formula	space group	functional	result
Cu₃AsSe₄	No. 215	GGA-PBEsol	K0 73 GPa
MoAl₂	No. 65	PBEsol+DMFT	max. long-lived d moment (PM state) 0.269 Bohr magnetons; largest instantaneous d-shell moment m_inst 1.718 Bohr magnetons; quasiparticle mass enhancement 1/Z 1.259